{"compound": "AlH(acac) adsorbed on the Rh(111) surface", "system": "acac: acetylacetonate", "method": "rev-vdW-DF2", "net Bader charge of the adsorbate [e]": 1.00, "adsorption-induced work function change at a coverage of one adsorbate per 1.01 nm² [eV]": -1.32, "highest harmonic wavenumber of the adsorbate [1/cm]": 3120}
{"compound": "free pair of neutral helium and lanthanum atoms", "system": "lowest state identified, atoms colliding head-on, vs. initial relative kinetic energy", "method": "scalar-relativistic PBE0", "remark": "not checked against measurements", "minimum internuclear distance at a collision energy of 1000 eV [Å]": 0.295, "minimum internuclear distance at a collision energy of 3000 eV [Å]": 0.1725}
{"compound": "amorphous InGaZnO4 of low density (5.24 g/cm³)", "system": "O atom (bonded to 2 Ga and 1 Zn; to 2 Ga and 2 Zn without the defect; 2.65 Å from the defect) at an O vacancy holding one H (charge +1; as H on metal; the missing O was bonded to 2 Ga and 1 Zn; nearest metals Ga at 1.7 Å, Ga at 1.8 Å, Zn at 3.4 Å, Ga at 3.9 Å and In at 3.9 Å)", "method": "r2SCAN meta-GGA", "remark": "not checked against measurements; a learned potential made the glass; without the cell's charged background, about 0.2 eV higher per unit of positive charge; with the core hole its sign may differ", "O 1s binding energy shift in the initial-state approximation, relative to the O mean in the pristine film [eV]": 0.42, "initial-state O 1s core-level shift (CLS) from the same atom's binding energy in the pristine structure [eV]": 0.07}
{"compound": "MoOCl₄ on a Si(100)-(2×1) slab whose dimers each hold one OH and one H, with all OH on the same side of the row", "system": "molecularly adsorbed at 0.85 per nm²", "method": "HSE06-D3//r²SCAN+rVV10", "remark": "not checked against measurements; the program warned about an electronic state; the gap nearly closes, so it's sensitive to the cell and method; at best metastable, as a reacted form is lower in r2SCAN+rVV10", "energy of adsorption, negative when adsorption is favorable [eV]": -1.29}
{"compound": "one H2 molecule on free-standing pristine monolayer 1H-MoSe2", "method": "rev-vdW-DF2 on r²SCAN+rVV10 geometries", "remark": "r2SCAN+rVV10 missed its lab check on the few such cases measured", "physisorption energy E_phys (negative if exothermic) [eV]": -0.046}
{"compound": "a-HfO₂ (6.7 OH/nm²)", "system": "reaction O-H* + HfCp(NMe2)3 → O-Hf(C5H5)(NMe2)2* + HNMe2 (HfCp(NMe2)3 = (cyclopentadienyl)tris(dimethylamido)hafnium) at a full inhibitor layer of HCOOH (bound by HCOOH + OH* → CHO2* + H2O; 6.7 per nm²), less one molecule per cell,, lateral cell area: 1.19 nm²", "method": "r²SCAN+rVV10", "remark": "not checked against measurements; a surface atom is drawn up, over an unknown barrier; one patch of a glass that a learned potential made; other bonds change too", "adsorbed-product state energy with respect to the isolated reactants [eV]": -1.04, "ΔE_rxn (separated reactants → separated products) [eV]": -0.58}
{"compound": "amorphous SiO2 with 4.1 OH per nm²", "system": "reaction O-[C3H9Si]* + Hf(OiPr)4 → O-Hf(OiPr)3* + [C3H9Si]OiPr (Hf(OiPr)4 = tetraisopropoxohafnium) at a full inhibitor layer of (dimethylamino)trimethylsilane (bound by SiMe3(NMe2) + H* → SiC3H9* + C2H7N; 2.8 per nm²), less one molecule per cell,, 1.45 nm² cell, gas at 10 Pa", "method": "transition-state theory on r²SCAN+rVV10", "remark": "not checked against measurements; crowded by its periodic images; from a constrained structure, not a true saddle; one patch of a glass that a learned potential made; the slab has a lower form; the top may be a constrained point on the way into the layer; with estimated vibrations", "log10 of the pre-exponential factor for the reaction from the adsorbed state in s⁻¹ at 250 °C": 10.8, "log10 of the forward rate constant from the adsorbed state (s⁻¹) at 250 °C": 5.9}
{"compound": "gas-phase reaction Sn(dmamp)2 + H2O → Sn(OH)(dmamp) + Hdmamp", "system": "dmamp: 1-dimethylamino-2-methyl-2-propoxo", "method": "r²SCAN-D4//PBE0-D3(BJ)", "remark": "not checked against measurements", "enthalpy of reaction at 298 K [kJ/mol]": 33.0}
{"compound": "wurtzite-type Al₀.₇₅Sc₀.₂₅N containing Ge at 6.25% of cation sites and charge-balancing cation vacancies at 2.08% of cation sites", "system": "0 GPa, Al₃₂Sc₁₂Ge₃N₄₈ quasirandom supercell, single configuration", "method": "DFT-LDA", "v_L along c at constant D [km s⁻¹]": 8.74}
{"compound": "CH₃NH* → CH₂NH* + H* on Ru(101̄5)", "method": "rev-vdW-DF2", "remark": "this method missed its lab check", "activation energy from the adsorbed reactant [eV]": 0.52}
{"compound": "gaseous AlMe2(OMe)", "system": "name: methoxodimethylaluminium", "method": "ωB97M-V//ωB97X-D3(BJ)", "remark": "not checked against measurements", "first vertical ionization energy [eV]": 9.80, "IP_ad [eV]": 9.05}
{"compound": "H-covered 4H-SiC(0001) with bilayer steps", "system": "reaction H(g) + H* → H2(g) (abstraction by a radical) at a surface C atom at a step's edge, 2.62 nm² cell", "method": "RPBE//r²SCAN+rVV10", "remark": "not checked against measurements", "E_ads of the unreacted molecule (negative = bound) [eV]": 0.08, "ΔE_rxn from the separated reactants to the separated products [eV]": -0.32, "reaction energy from separated reactants to adsorbed products, before desorption [eV]": -0.29, "E_des (product) [eV]": -0.04}